Calculated properties

tetragonal CoLaC (P4_2/mmc, no. 131) was studied in DFT (PBEsol), where its calculated density equals 6.97 g cm⁻³, its energy above the lowest-energy combination of other phases equals 107 meV per atom and its electronic density of states at the Fermi level N(E_F) equals 0.65 per eV per atom.